Relaxed structures from a DFT study of a Si vacancy near the interface of HfO2/SiO2 on Si(001)

They can include metastable forms and reference structures, such as a clean host or a free molecule. Learned potentials proposed many of the starting structures, and made any amorphous part.

A periodic cell (H8Hf66O260Si243, charge -1, net moment 1 μB), relaxed in HSE06:
577
Lattice="10.8885 10.8885 0 -10.8885 10.8885 0 1.0762 -0.3654 37.9438" pbc="T T T"
O -7.893 8.305 -0.004
O -2.564 8.124 0.21
O -8.035 13.635 0.156
O 2.849 13.621 0.158
O -2.575 19.01 0.213
Si -1.421 9.277 0.279
Si 4.027 14.744 0.304
Si -6.857 14.756 0.306
Si -1.433 20.164 0.279
Si 1.598 1.75 0.442
Si 2.007 7.067 0.39
Si 1.593 12.623 0.438
Si 1.998 17.965 0.398
Si -3.679 6.986 0.514
Si -6.788 9.42 0.464
Si 4.1 9.403 0.451
Si -3.693 17.874 0.515
Si -1.709 3.589 0.643
Si -3.392 12.697 0.606
Si 7.506 12.697 0.599
Si -1.725 14.477 0.649
Si 0.247 8.161 1.567
Si 2.823 10.952 1.648
Si 0.232 19.052 1.57
Si 3.027 5.479 1.738
Si -2.41 10.913 1.73
Si 8.477 10.913 1.734
Si -8.054 10.985 1.668
Si -5.224 13.691 1.69
Si 5.667 13.677 1.679
Si 3.016 16.356 1.729
Si -2.568 5.405 1.826
Si -5.256 8.203 1.758
Si 5.628 8.205 1.768
Si -2.595 16.292 1.832
Si 0.109 2.784 1.879
Si 0.095 13.659 1.869
Si -1.093 6.815 3.029
Si 1.525 9.544 3.027
Si -9.359 9.553 3.011
Si -6.632 12.334 3.044
Si 4.267 12.275 3.003
Si -1.115 17.698 3.022
Si 1.559 4.189 3.101
Si -6.551 6.806 3.131
Si -3.866 9.588 3.06
Si 7.025 9.583 3.07
Si 1.556 15.045 3.087
Si -1.102 1.304 3.2
Si -3.964 4.121 3.167
Si 4.333 6.822 3.155
Si -1.11 12.19 3.208
Si -3.984 15.021 3.194
Si -2.535 2.723 4.44
Si -7.979 8.199 4.389
Si -2.499 8.18 4.383
Si 2.909 8.209 4.424
Si -5.27 10.94 4.396
Si 5.619 10.921 4.412
Si -2.551 13.609 4.446
Si 2.91 13.611 4.407
Si 0.206 16.382 4.449
Si -2.492 19.074 4.401
Si 2.935 2.841 4.472
Si -5.259 5.468 4.541
Si 0.232 5.521 4.485
Si 0.241 10.84 4.517
Si -10.614 10.865 4.503
Si 5.631 5.503 4.58
Si 1.609 1.412 5.806
Si -1.157 4.11 5.779
Si -3.849 6.839 5.802
Si 1.564 6.895 5.849
Si 7.046 6.861 5.846
Si -1.181 9.513 5.811
Si -6.612 9.558 5.763
Si 4.277 9.557 5.808
Si 1.605 12.22 5.834
Si -3.938 12.288 5.79
Si 6.991 12.262 5.779
Si -1.159 14.982 5.78
Si 4.247 14.959 5.805
Si 1.572 17.733 5.78
Si -1.125 20.404 5.791
Si 4.223 4.243 5.953
Si 0.243 2.791 7.146
Si -5.243 8.196 7.133
Si -2.565 10.905 7.109
Si 8.423 10.93 7.094
Si 0.199 13.603 7.134
Si 5.617 13.592 7.14
Si 2.904 16.349 7.133
Si -2.526 5.445 7.16
Si 0.168 8.194 7.201
Si 5.675 8.242 7.2
Si -7.937 10.929 7.162
Si -5.269 13.669 7.158
Si -2.493 16.347 7.169
Si 0.219 19.052 7.162
Si 2.884 10.811 7.251
Si 2.936 5.732 7.378
Si -1.138 1.403 8.471
Si 1.56 4.202 8.525
Si -6.604 6.805 8.48
Si -1.181 6.797 8.526
Si -9.311 9.54 8.492
Si -3.884 9.552 8.498
Si 7.11 9.588 8.47
Si -1.203 12.247 8.467
Si 4.305 12.211 8.51
Si -6.587 12.298 8.525
Si -3.904 15.013 8.509
Si 1.565 14.977 8.483
Si 6.978 14.953 8.485
Si -1.123 17.691 8.531
Si 1.583 9.345 8.663
Si 4.324 7.203 8.868
Si 2.949 2.827 9.833
Si -7.938 8.182 9.848
Si 0.13 10.817 9.775
Si 5.699 10.845 9.837
Si 11.069 10.884 9.82
Si -2.556 13.608 9.85
Si 2.949 13.623 9.82
Si 8.328 13.581 9.841
Si 5.629 16.32 9.845
Si 0.172 5.479 9.917
Si 5.656 5.512 9.886
Si -2.551 8.171 9.869
Si 8.393 8.174 9.865
Si -5.212 10.927 9.857
Si 0.226 16.313 9.874
Si 4.392 9.139 10.808
Si 1.601 7.001 10.996
Si 1.569 12.161 11.01
Si 1.563 1.405 11.059
Si -1.24 4.082 11.183
Si -3.929 6.804 11.205
Si 7.079 6.769 11.233
Si -6.543 9.543 11.185
Si 9.725 9.536 11.246
Si -1.155 14.923 11.183
Si 4.304 14.962 11.242
Si 1.592 17.7 11.204
Si 4.304 4.155 11.263
Si -1.214 9.533 11.253
Si 7.011 12.205 11.255
Si -3.884 12.259 11.274
Si 2.985 10.67 12.122
Si 0.157 2.667 12.411
Si -7.928 10.988 12.383
Si 0.221 13.463 12.396
Si 2.891 5.61 12.478
Si 0.191 8.119 12.509
Si -2.6 5.434 12.565
Si 5.699 8.125 12.551
Si -5.225 8.18 12.615
Si -5.23 13.639 12.635
Si 5.647 13.563 12.616
Si -2.477 16.302 12.574
Si 2.968 16.384 12.581
Si 0.231 19.056 12.565
Si -2.589 10.843 12.672
Si 8.329 10.832 12.665
Si 1.524 4.091 13.639
Si 1.669 9.53 13.655
Si -9.221 9.613 13.724
Si 4.22 12.028 13.71
Si 1.546 14.889 13.667
Si -1.192 6.799 13.889
Si -6.619 12.217 13.909
Si -1.103 12.176 13.885
Si 9.775 12.201 13.889
Si -1.12 17.682 13.925
Si -6.65 6.917 14.026
Si 4.248 6.889 13.973
Si -3.857 14.992 13.999
Si 6.966 14.965 14.009
Si 6.997 9.448 14.089
Si -3.901 9.474 14.135
Si 2.602 2.553 15.01
Si 0.017 5.171 15.022
Si 2.629 13.309 14.965
Si 0.075 16.027 15.041
Si 0.556 0.2 15.131
Si 5.083 10.365 15.141
Si 0.57 11.017 15.075
Si -2.179 2.944 15.154
Si 3.283 8.734 15.155
Si -7.612 8.781 15.193
Si -5.802 10.41 15.207
Si -2.146 13.829 15.152
Si 5.851 5.749 15.263
Si -5.053 5.752 15.283
Si -2.664 7.824 15.436
Si 8.241 7.821 15.425
O 1.535 1.436 15.55
O 1.541 12.241 15.544
O -1.066 4.064 15.628
O -1.034 14.946 15.642
O -3.84 6.74 15.743
O 7.048 6.758 15.726
H 0.787 5.789 16.123
H 0.878 16.626 16.129
O 3.102 14.087 16.326
O 3.024 3.348 16.367
O 0.336 10.187 16.476
H 5.333 10.886 16.516
O -2.704 13.063 16.487
O 8.187 13.053 16.497
O 0.33 21.168 16.547
O 2.516 8.622 16.64
H -5.527 10.829 16.612
O 5.136 5.38 16.685
O 5.1 16.29 16.697
O 2.498 19.557 16.668
O -1.999 8.08 16.932
O -1.983 18.953 16.925
Si 1.299 9.326 17.471
Si 1.292 20.267 17.508
O 6.495 14.444 17.849
Si 2.583 3.389 17.916
Si 2.603 14.207 17.863
O -4.404 14.416 17.888
O -0.871 5.91 17.984
Si -3.012 13.597 17.977
Si 7.868 13.6 17.98
O 1.089 14.834 18.009
O -0.805 16.801 17.973
O 1.069 3.996 18.072
Si -5.566 15.519 18.089
Si 5.31 15.513 18.083
Si -1.103 7.502 18.161
O 0.342 8.224 18.169
Si -1.084 18.387 18.159
O 0.337 19.153 18.187
O -1.66 3.466 18.478
O 2.656 12.744 18.52
O -8.232 12.793 18.53
O -1.653 14.367 18.455
O 3.834 4.195 18.595
Si -0.392 4.495 18.627
O 3.827 15.036 18.56
Si -0.356 15.364 18.595
O 1.949 10.229 18.652
O -8.926 10.265 18.687
O -3.396 12.387 18.954
O 7.443 12.41 18.966
O -4.977 5.537 19.282
O 5.943 5.552 19.273
Si 2.048 11.617 19.48
Si -8.825 11.662 19.497
O -1.854 7.762 19.611
O -1.851 18.623 19.604
O 0.565 1.283 19.887
O 0.548 12.129 19.862
O -4.232 10.086 19.97
O 6.666 10.084 19.97
O -0.185 4.734 20.203
Si -3.359 11.442 20.245
Si 7.53 11.446 20.241
O -0.148 15.584 20.176
O 9.125 11.159 20.428
O -1.773 11.134 20.47
Si -4.525 5.183 20.794
O -7.955 11.505 20.847
O 2.911 11.472 20.837
Si -4.51 16.074 20.787
Si -0.502 1.041 21.045
Si -0.498 11.914 21.045
O -3.081 4.539 21.086
O -3.065 15.43 21.08
Si -1.694 7.991 21.208
Si -1.682 18.871 21.198
Hf -4.9 8.801 21.284
Hf 5.999 8.799 21.286
O 5.265 15.049 21.444
O -5.614 15.057 21.436
O -4.532 6.659 21.488
O 6.368 6.658 21.488
O -0.543 8.949 21.63
O -3.832 12.112 21.628
O 7.075 12.1 21.637
O -0.532 19.838 21.602
O 3.247 5.776 21.67
O 3.244 16.662 21.672
Hf -1.185 4.472 21.812
Hf -1.16 15.358 21.788
O -0.863 2.421 21.893
O -6.744 8.243 21.886
O 4.153 8.242 21.877
O -0.852 13.302 21.884
O 7.856 8.547 22.014
O -3.048 8.554 22.02
O -1.581 6.578 22.056
O -1.561 17.461 22.052
O 2.845 3.169 22.172
Si 3.885 4.386 22.195
O 1.558 7.721 22.15
O 2.837 14.05 22.165
Si 3.874 15.268 22.195
O 1.552 18.604 22.154
O 0.144 0.287 22.329
O 0.17 11.176 22.327
Si 3.018 7.205 22.37
Si 3.012 18.09 22.374
O -5.471 10.262 22.572
O 5.426 10.258 22.574
Hf 3.119 11.938 22.744
Hf -7.762 11.944 22.759
O 0.377 4.814 23.146
Hf 0.699 9.248 23.13
O 0.383 15.696 23.139
Hf 0.692 20.138 23.123
Hf -3.322 6.639 23.312
O -8.3 9.979 23.272
O 2.599 9.976 23.277
Hf -3.312 17.52 23.304
Hf -4.316 11.747 23.516
Hf 6.572 11.746 23.52
O -6.006 12.832 23.567
O 4.874 12.821 23.561
O 1.577 1.836 23.712
O 1.585 12.719 23.721
O 3.837 4.616 23.849
O -4.429 5.019 23.829
O -4.423 15.905 23.828
Hf -0.459 1.559 23.943
O -2.045 4.878 23.944
Hf -0.454 12.446 23.939
O 3.83 15.497 23.85
O -2.038 15.761 23.937
O 3.347 7.227 24.043
O -5.016 7.615 24.042
O 5.881 7.614 24.035
O -2.485 12.879 23.998
O 8.399 12.886 24.006
O 3.342 18.111 24.046
Hf -6.45 9.206 24.12
Hf 4.444 9.206 24.124
Hf 1.836 3.845 24.172
Hf 1.835 14.728 24.177
Hf -0.473 6.046 24.723
O 0.567 7.843 24.661
O -0.25 10.63 24.733
O 10.637 10.63 24.734
Hf -0.473 16.933 24.717
O 0.564 18.733 24.657
O -2.175 7.448 24.774
O -2.173 18.333 24.77
O -4.677 10.167 24.892
O 6.216 10.166 24.896
Hf 5.04 5.932 24.991
Hf -3.39 14.507 25.012
Hf 7.49 14.509 25.018
Hf 5.033 16.818 24.993
O -7.184 11.231 25.07
O 3.708 11.225 25.08
O 0.112 3.074 25.259
O 0.11 13.959 25.258
O 1.365 16.386 25.447
O 1.367 5.498 25.451
O -4.32 12.579 25.52
O 6.562 12.581 25.52
Hf -6.359 13.089 25.701
Hf 4.524 13.084 25.698
O 2.707 3.02 25.889
O 2.704 13.909 25.896
O -5.308 14.908 25.934
O 5.574 14.907 25.936
Hf 2.151 7.327 26.011
O -7.19 8.786 26.021
O 3.704 8.783 26.025
Hf 2.146 18.217 26.01
O -4.202 6.285 26.334
O 6.689 6.287 26.334
O 3.748 6.036 26.508
O -2.282 9.78 26.516
O 8.606 9.78 26.517
O 3.743 16.927 26.511
O -1.11 6.013 26.602
O -1.107 16.902 26.598
Hf -4.063 10.661 26.75
Hf -2.592 7.593 26.776
Hf 8.299 7.591 26.773
Hf -0.362 10.443 26.79
Hf 10.525 10.444 26.79
Hf 6.825 10.66 26.755
O 1.455 0.787 26.863
O -2.912 3.769 26.914
O 1.279 9.134 26.874
Hf -7.871 10.483 26.911
Hf 3.018 10.48 26.915
O 1.456 11.673 26.866
O -2.908 14.656 26.91
O 1.276 20.024 26.873
O -0.962 1.471 27.051
O -0.961 12.357 27.053
Hf 0.933 2.725 27.161
Hf 0.933 13.611 27.165
O -6.202 11.805 27.347
O 4.685 11.809 27.352
O -4.388 8.847 27.566
O 6.501 8.845 27.568
Hf -4.385 4.935 27.902
Hf -4.382 15.82 27.898
O -0.917 7.947 28.017
O -0.917 18.835 28.016
O 1.937 6.913 28.066
O 1.93 17.8 28.066
O -0.508 3.931 28.203
O -3.635 12.045 28.181
O 7.254 12.047 28.182
O -0.508 14.818 28.202
O 2.237 3.798 28.322
O 2.235 14.688 28.326
Hf -2.021 13.402 28.385
Hf 8.867 13.403 28.385
Hf 3.376 5.482 28.496
O -2.867 6.191 28.547
O -5.984 14.589 28.477
O 4.903 14.594 28.484
Hf 3.373 16.372 28.5
O -2.864 17.076 28.544
Hf -0.935 5.875 28.746
Hf -0.932 16.764 28.744
O -5.678 6.421 28.849
O 5.214 6.417 28.848
O -8.117 9.728 28.876
O 2.772 9.727 28.881
O -0.269 10.341 28.871
O 10.618 10.341 28.871
Hf 0.828 8.524 28.979
Hf 0.828 19.414 28.978
Hf -5.3 12.783 29.209
Hf 5.588 12.786 29.207
O 0.917 1.884 29.366
Hf -5.124 8.358 29.397
Hf 5.764 8.354 29.397
O 0.916 12.773 29.368
O -3.594 14.37 29.414
O 7.294 14.371 29.415
O -5.492 10.51 29.658
O 5.399 10.508 29.657
O -7.167 12.415 29.902
O 3.723 12.416 29.905
O 0.172 6.951 30.111
O 0.17 17.843 30.112
Hf 2.35 2.99 30.21
Hf 2.349 13.878 30.213
O -1.628 12.769 30.27
O 9.262 12.771 30.27
O 2.887 5.122 30.379
O -3.517 8.242 30.386
O 7.373 8.236 30.385
O 2.885 16.012 30.383
Hf -7.291 10.386 30.531
Hf 3.603 10.386 30.532
Hf -0.002 11.387 30.588
Hf 10.888 11.388 30.587
O -1.347 4.657 30.768
O -1.345 15.544 30.77
O -6.475 8.507 30.904
O 4.416 8.506 30.906
O 0.899 9.372 30.886
O 0.905 20.262 30.885
O -5.037 13.396 31.252
O 5.851 13.396 31.252
Hf -2.963 14.145 31.406
Hf 7.924 14.145 31.407
O 1.938 0.864 31.613
O 1.937 11.75 31.611
O 1.065 3.701 31.675
O 1.065 14.589 31.68
Si -0.304 4.508 31.983
Si -3.173 8.426 31.951
Si 7.716 8.424 31.95
Si -0.304 15.397 31.986
O 3.513 3.407 32.065
O -3.815 4.935 32.106
O 3.514 14.296 32.067
O -3.815 15.823 32.103
O -1.714 7.861 32.195
Hf 0.274 7.88 32.151
O -1.712 18.749 32.195
Hf 0.276 18.769 32.15
O 2.404 7.229 32.264
O -3.416 9.968 32.343
O 7.472 9.966 32.339
O -1.008 11.003 32.286
O 9.881 11.001 32.283
O 2.404 18.118 32.265
Hf 2.52 5.204 32.47
Si -6.061 13.501 32.523
Si 4.827 13.499 32.523
Hf 2.521 16.093 32.474
O 0.358 5.829 32.618
O -3.068 12.613 32.639
O 7.82 12.61 32.637
O 0.359 16.718 32.619
O -7.681 9.857 32.704
O 3.205 9.855 32.705
O -4.374 7.604 32.768
O 6.516 7.603 32.769
Si -2.473 11.156 32.945
Si 8.416 11.153 32.941
O -6.645 12.023 32.883
O 4.242 12.02 32.88
O 4.737 5.972 32.958
Hf -6.827 7.973 32.97
Hf 4.06 7.971 32.972
Si -8.153 11.379 33.004
Si 2.733 11.377 33.002
O 4.738 16.861 32.961
O -1.104 3.607 33.1
Si -4.503 5.957 33.115
Si 6.385 5.955 33.113
O -1.104 14.497 33.104
O 0.29 8.725 33.941
O -5.464 14.207 33.863
O 5.425 14.2 33.864
O 0.287 19.614 33.941
O 1.92 0.795 34.326
O 1.915 11.685 34.321
O 2.447 5.233 34.428
O 2.449 16.128 34.432
O -3.698 5.859 34.528
O -3.699 16.744 34.526
O -2.621 10.98 34.567
O 8.27 10.977 34.562
Si -0.896 3.45 34.761
O 3.421 7.643 34.824
Si -0.897 14.34 34.765
O 3.421 18.541 34.823
O 0.625 2.892 35.107
O 0.625 13.782 35.111
O 3.486 2.537 35.347
O -1.257 4.921 35.309
O -1.627 7.471 35.261
O -2.091 13.408 35.277
O 3.485 13.419 35.345
O 8.796 13.408 35.272
O -1.259 15.81 35.313
O -1.63 18.358 35.26
Si -0.135 8.15 35.38
Si -5.78 13.69 35.396
Si 5.109 13.682 35.395
Si -0.139 19.039 35.38
Si 1.957 1.956 35.471
Si -2.403 6.071 35.501
Si 2.45 6.48 35.454
O -4.686 12.472 35.526
O 6.206 12.467 35.529
Si 1.955 12.842 35.469
Si -2.407 16.959 35.502
Si 2.452 17.379 35.454
Si -3.075 12.15 35.586
Si 7.818 12.146 35.582
O 0.942 7.001 35.73
O 0.942 17.893 35.732
O -0.082 9.225 36.623
O -5.454 14.691 36.64
O 5.429 14.683 36.64
O -0.092 20.113 36.624
O 1.874 1.263 36.929
O 2.871 5.922 36.918
O 1.871 12.143 36.924
O 2.881 16.83 36.919
O -3.023 6.009 36.997
O -3.033 16.9 36.995
O -2.749 11.706 37.09
O 8.155 11.7 37.083
H -0.163 3.638 37.249
H -5.079 9.622 37.187
H 5.824 9.615 37.186
H -0.187 14.538 37.255
O 4.096 7.908 37.906
